First-principles data

Fe₄₂MoSi₁₃As₂ (space group No. 107); DFT (r2SCAN); density 7.33 g/cm^3; decomposition energy ΔEd (compound minus competing phases) 35 meV/atom; atomisation energy per atom 4.80 eV per atom; DOS at the Fermi level 0.61 per eV per atom
Cu₇Se₄ (space group No. 2); DFT (r2SCAN); density 6.19 g/cm^3; decomposition energy ΔEd (compound minus competing phases) 25 meV/atom; atomisation energy per atom 3.55 eV per atom; DOS at the Fermi level 0.30 per eV per atom